First-principles data

When platinum manganese telluride (PtMnTe4) [P2/m] is calculated with r2SCAN+rVV10 (remark: not the ground state), the ⟨d⟩ from the Pt site to its 6 NNs is 2.698 Å.